Calculated properties

DFT-r2SCAN run on V2ZnSn2 (space group Pbcm) finished: ρ = 7.45 g/cm³, formation energy ΔEcp relative to the most competing phases = 125 meV per atom, energy of cohesion = 3.46 eV/atom, DOS(EF) = 0.46 per eV per atom
DFT-r2SCAN run on MoBe4C3 (space group P63/mmc) finished: ρ = 4.62 g/cm³, formation energy ΔEcp relative to the most competing phases = 3 meV per atom, energy of cohesion = 5.72 eV/atom
DFT-r2SCAN run on TlCu3Ti2Te5 (space group Cmcm) finished: ρ = 6.95 g/cm³, formation energy ΔEcp relative to the most competing phases = 117 meV per atom, energy of cohesion = 3.55 eV/atom, DOS(EF) = 0.03 per eV per atom
r2SCAN+rVV10 run on Ni3GeS5 (space group P2_1) finished: ρ = 4.48 g/cm³, formation energy ΔEcp relative to the most competing phases = 52 meV per atom, energy of cohesion = 4.22 eV/atom